First-principles data

rev-vdW-DF2//r²SCAN+rVV10 predicts that the reaction [C4H9S]* + Ru(chd)(CO)3 → [C4H9S]Ru(chd)(CO)2* + CO (Ru(chd)(CO)3 = tricarbonyl(1,3-cyclohexadiene)ruthenium) at a full inhibitor layer of butanethiol (bound by BuSH → C4H9S* + ½ H2; 5.7 per nm²), less one molecule per cell, on bare Ru(0001) (1.57 nm² cell) (remark: not checked against measurements; the top may be a constrained point on the way into the layer) has a transition-state energy relative to the separated reactants of 3.38 eV.

r²SCAN predicts that an O atom (bonded to 2 Ga and 1 Zn at 1.81 to 1.98 Å) in amorphous InGaZnO4 (cooled at 270 K/ps) (defect-free, quenched sample 7) (remark: such values missed their lab check; a learned potential made the glass) has a ¹⁷O QCC (C_Q) of 5.49 MHz and a quadrupolar asymmetry of 0.55.

r²SCAN+rVV10 gives the reaction O-InMe2* + H → O-InMe(CH2)* + H2 (hydrogen abstraction by a radical; following O-H* + InMe3 → O-InMe2* + CH4; the grafted In is bonded to one O and one OH of the surface) on α-cristobalite SiO$_2$(101) with a single-silanol density of 4.9 nm⁻² (lateral cell size 1.63 nm²) (remark: not checked against measurements) an energy of reaction ΔE$_r$ (reactants and products both separated) of -0.11 eV, a ΔE (separated reactants → adsorbed products, before desorption) of -0.19 eV and an E$_{des}$ of the gas-phase product of 0.08 eV.

r²SCAN+rVV10 predicts that a surface O atom (bonded to 2 H and Hf; donating 2 H bonds to O; 1.4 Å below the adsorbate-free surface's top heavy atom) beside intact adsorbed CF3COOH on HfO$_2$ (amorphous, 6.7 surface OH per nm²) (coverage 0.84 × 10¹⁴ cm⁻²) (remark: one small patch, and a learned potential made the glass; at best metastable, as a reacted form is lower; a bond of the surface opens) has a smallest bond length d(O–H) of 1.00 Å, a d$_{max}$(O–H) of 1.01 Å, an oxygen–hafnium bond length of 2.14 Å and a H-to-acceptor separation in the shortest hydrogen bond donated to oxygen of 1.61 Å.

r²SCAN+rVV10 predicts that the reaction O-H* + GaMe3 → O-GaMe2* + CH4 (GaMe3 = trimethylgallium) at a full inhibitor layer of aniline (bound by aniline + OH* → C6H6N* + H2O; 4.5 per nm²), less one molecule per cell, on a-Al$_2$O$_3$ with an OH site density of 7.2 sites/nm² (slab cell with a surface area of 1.11 nm²) (remark: one patch of a glass that a learned potential made; the slab has a lower form) has a reacting H-C distance at the transition state of 1.37 Å, a reacting Ga-O distance at the transition state of 3.06 Å, a reacting O-H distance at the transition state of 1.29 Å and a reacting Ga-C distance at the transition state of 2.23 Å.

RPBE//rev-vdW-DF2 predicts that decomposition of adsorbed SiHOH to adsorbed OH and adsorbed SiH on the Mo(111) surface has a barrier height from the adsorbed reactant to the transition state of 0.32 eV.

r²SCAN+rVV10 predicts that a single Ru adatom on the Cu(100) surface alloy with 25 at.% Ni in the outermost layer (remark: not checked against measurements; the added element's arrangement is assumed) has a lowest hopping diffusion barrier of 1.176 eV and an exchange diffusion barrier with a surface atom of 0.863 eV.

transition-state theory on optB88-vdW//r²SCAN+rVV10 predicts that the reaction AlCl3 → AlCl2* + Cl* at a full inhibitor layer of butanethiol (bound by BuSH → C4H9* + S* + ½ H2; 2.7 per nm²) on bare (110) face of tungsten (supercell area 1.48 nm², p$_{gas}$ = 10 Pa) (remark: not checked against measurements; an unconfirmed saddle; the inhibitors move aside, over an unknown barrier; the product can fall back, so it assumes a further step that takes 1 s; with estimated vibrations) has a log10 of the net rate per site in s⁻¹ at 150 °C, ignoring competing reactions of 1.3, a log10 of the net rate per site in s⁻¹ at 250 °C, ignoring competing reactions of 1.1 and a log10 of the net rate per site in s⁻¹ at 350 °C, ignoring competing reactions of 0.9.

HSE06 on r²SCAN geometries predicts that an O atom (bonded to 4 In; 2.85 Å from the defect) at interstitial H (charge +1; as a hydroxyl; nearest metals Zn at 2.4 Å, Zn at 2.4 Å, In at 2.6 Å, Zn at 2.8 Å and Zn at 2.9 Å) in non-crystalline In–Ga–Zn oxide with [In]:[Ga]:[Zn] = 3:1:1 (remark: such values missed their lab check; a learned potential made the glass) has a ¹⁷O QCC (C_Q) of 2.60 MHz.

transition-state theory on r²SCAN+rVV10 gives the reaction Hf(NMe2)3* → Hf(NMe2)2* + NMe2* (further dissociation; following Hf(NMe2)4 → Hf(NMe2)3* + NMe2*; the grafted Hf is bonded to three Ge of the surface) on bare Ge(100) with asymmetric dimers in a p(2×2) arrangement (lateral cell area of 1.28 nm²) (remark: not checked against measurements) a decadic logarithm of the kinetic constant in 1/s for an intermediate crossing the barrier at 100 °C of -17.8, a decadic logarithm of the kinetic constant in 1/s for an intermediate crossing the barrier at 200 °C of -11.6, a decadic logarithm of the kinetic constant in 1/s for an intermediate crossing the barrier at 300 °C of -7.5 and a decadic logarithm of the kinetic constant in 1/s for an intermediate crossing the barrier at 400 °C of -4.7.

HSE predicts that the ($\mathrm{In_{Si}}$–$\mathrm{Fe_{i}}$) defect complex in silicon (charge 0, spin 3/2, about C2v symmetry, nucleus: Si with 4 Si at 2.35 to 2.36 Å, 4.57 Å from the atom with the most spin, mean of 2 alike) (remark: the isotropic part lacks core polarization) has an isotropic part of the ²⁹Si hyperfine tensor of -3.16 MHz and a b(²⁹Si) (A∥ = a + 2b) of -0.33 MHz.

one-shot HSE06 on r²SCAN+rVV10 orbitals and geometries predicts that a t-Hf$_{0.5}$Zr$_{0.5}$O$_2$ (110) slab in vacuum (P42/nmc, 6 cation layers) (indexed on a 3.6 × 3.6 × 5.2 Å cell, Hf and Zr in alternate planes, 1×2 cell, bare, held to its symmetry) (remark: not checked against measurements; keeps its phase only while its symmetry is held; the k-mesh can miss a band edge) has an E$_{vac}$ − E$_{CBM}$(bulk) averaged over both faces of 3.17 eV.

RPA@PBEsol//r²SCAN+rVV10 gives H$_2$O adsorbed on TiN(111) terminated by a complete O layer on the sites of the next N layer (intact molecule, surface coverage 1.08 nm^-2) (remark: not checked against measurements; an idealized termination) an adsorption energy, defined as E(adsorbate/surface) − E(surface) − E(free adsorbate) of -0.13 eV.

ωB97M-V//ωB97X-D3(BJ) gives gaseous CBrI3 (name: bromotriiodomethane) a positive-ion energy change on relaxing from the neutral's geometry (ion undergoes rearrangement) of -0.24 eV and a change in anion energy upon geometry optimization from the neutral structure of -0.54 eV.

ωB97M-V//ωB97X-D3(BJ) predicts that the gas-phase dissociative ionization e⁻ + SiMe2(nPr) → SiMe2 + nPr⁺ (rearranged) + 2 e⁻ (remark: not checked against measurements) has a thermochemical threshold E$_{th}$(0 K) of 9.48 eV.

DFT-LDA predicts that the Sr$_3$Ti$_2$O$_7$ member of the Ruddlesden-Popper homologous series ((001) film clamped to the lattice of SrMoO3, space group Cmc21, the ideal Ruddlesden-Popper cell's axes a ≤ b) (remark: the same calculation in r2SCAN+rVV10 missed its lab check; functionals give different space groups; the cell is polar, so this may be a frozen ferroelectric's response; r2SCAN+rVV10 missed a lab check of how strain shifts anatase's soft mode) has a frequency of the soft mode polarized along a of 82 1/cm, a frequency of the soft mode polarized along b of 82 1/cm, a soft-mode wavenumber along c of 201 1/cm, a relative contribution of the soft mode to the lattice dielectric constant along a of 0.36, a soft-mode fraction of the ionic dielectric constant along b of 0.36 and a soft-mode fraction of the ionic dielectric tensor component ε$_{ion}$,cc of 0.26.

rev-vdW-DF2//r²SCAN+rVV10 gives a neutral C atom on Si's site in H-covered Si(001)-2×1, strained by −1.5% in its plane (2.29 nm² cell) (remark: r2SCAN+rVV10 missed its lab check) an E$_{seg}$(9→1), top layer, negative = favourable of -0.77 eV, an E(layer 2) − E(layer 9) of -0.49 eV, an energy change on moving the atom from the ninth to the third layer, between dimer rows of 0.34 eV, a segregation energy to the 3rd atomic layer from the 9th, under a dimer row (negative = energetically favored) of -0.54 eV, an E(layer 4, between dimer rows) − E(layer 9) of 0.23 eV and an E(layer 4, under a dimer row) − E(layer 9) of -0.40 eV.

r²SCAN predicts that the hop of a single Co impurity into an adjacent Al vacancy in aluminum (space group Fm-3m) (2.83 Å hop along (0, 0.5, 0.5) in fractional coordinates) (remark: not checked against measurements) has a migration barrier of 1.19 eV.

r²SCAN+rVV10 predicts that one He atom in AlN with an amorphous structure (saddle point at one simulation cell's bottleneck, ring of 4 Al + 4 N, centred 1.82 Å from the closest atom of the pristine glass, closest contact He···Al 1.96 Å) (remark: a learned potential made the glass) has a Bader charge on He of -0.09 e, a largest atomic displacement u$_{max}$ (glass atoms only) of 0.21 Å and a ΔE$_{strain}$ of the amorphous host of 0.41 eV.

ωB97X-D3(BJ) predicts that gaseous MgCl(NHMe) (name: chloro(methylamido)magnesium) has an E$_{ZPE}$ of 1.491 eV, a lowest harmonic vibrational frequency of 76 1/cm and a maximum harmonic vibrational wavenumber of 3599 1/cm.